Simulation summary

Task: estimate the DFT (r2SCAN) result for Ca2InNiO5 (Ima2).
Answer: largest local magnetic moment (spin contribution) 1.080 μB

Task: estimate the hybrid DFT (HSE06) result for a two-dimensional structure of ZrS2 (zirconium disulphide) (+1.5% uniaxial strain along the shortest lattice vector, other dimensions fixed).
Answer: calculated Eg^dir 2.446 eV

Q: What does DFT-PBEsol give for Ga2AlSb3 (P3m1)?
A: The ρ_calc is 5.103 g/cc, the mean nearest-neighbour (NN) spacing is 2.651 Å, the unit-cell edge length a is 4.337 Å, the cell length c is 10.62 Å and the mean distance between the antimony site and the 4 closest atoms is 2.656 Å.

Task: estimate the LAK result for Ge2SiC (P-4m2) (+1% biaxial strain in the (100) plane).
Answer: volume per atom 17.2 Å^3/atom

Task: estimate the SevenNet-l3i5 (machine-learned potential) result for ordered GaP0.6As0.4 (R3m).
Answer: volume per atom 21.9 Å^3/atom

Q: What does DFT-PBEsol give for W2MoN3 (P-6m2) (-3% uniaxial strain along [1-100], other dimensions held)?
A: The density of states within about 0.2 eV of the Fermi energy is 0.520 states/eV per atom, the strain energy is 20.34 meV per atom and the axial stress under uniaxial loading (tensile positive) is -21.99 GPa.

Task: estimate the DFT-PBE result for BaAl2ZrO6 (R32).
Answer: hole eff. mass (directional harmonic avg.) 1.102 m0

Task: estimate the DFT-PBE result for CuN2RbTi (P-4m2) (uniaxially strained by +1.5% along [001], zero transverse strain).
Answer: calculated VBM–CBM gap 0.87 eV

Q: What does DFT (r2SCAN) give for CsCoZn3F9 (P-6c2)?
A: The magnetization M is 0.21 μB per atom.

Task: estimate the PET-OMAD-S+D3(BJ) (machine-learned potential) result for MoSTe (R3m) ((0001) plane strained biaxially by -3%) (remark: without LO-TO splitting).
Answer: maximum zone-center phonon frequency (no LO-TO splitting) 428 cm⁻¹

Task: estimate the HSEsol result for a sheet of InGaS2.
Answer: calculated VBM–CBM gap 2.71 eV

Task: estimate the DFT (r2SCAN) result for ordered Hf0.5Zr0.5O2 (R-3m) (P = 1.5 GPa).
Answer: lowest zone-center optical phonon frequency (negative if imaginary) 109.2 cm⁻¹

Task: estimate the HSE06@PBE result for CdMgSSe (P3m1) (+0.75% biaxial strain in the (0001) plane).
Answer: calculated Eg^dir 2.486 eV

Task: estimate the DFT-PBE result for HfZrTiO6 (P3m1).
Answer: average electron effective mass 1.97 m0

Task: estimate the PBE+D3 result for akimotoite (MgSiO3) (R-3) (+3% biaxial strain in the (0001) plane, other dimensions held).
Answer: calculated VBM–CBM gap 5.36 eV
In experiments on unstrained MgSiO3 (enstatite, Pbca), the band gap is 8.8 eV (300 K, normal-incidence specular reflectance).

Task: estimate the DFT-PBE result for Fe2O6PbSr (P4/mmm).
Answer: magnetization M 0.68 μB per atom